First-principles data

optB88-vdW//rev-vdW-DF2 gives HCOO adsorbed on Ru(0001) precovered with 0.6 cymene per nm² (1.59 nm² cell, cymene: p-cymene) (remark: the same calculation in rev-vdW-DF2 missed its lab check on clean surfaces; the clean surface's cell may differ in width) a change in adsorption energy from the clean surface (positive if weaker) of -0.05 eV. RPBE//rev-vdW-DF2 gives MoO₂Cl* on Si-precovered Mo(110), 16.9 Si nm⁻² (A = 1.12 nm²) (remark: the same calculation in rev-vdW-DF2 missed its lab check on clean surfaces; an adsorbed state may be short-lived) a change in adsorption energy from the clean surface (positive if weaker) of 1.37 eV.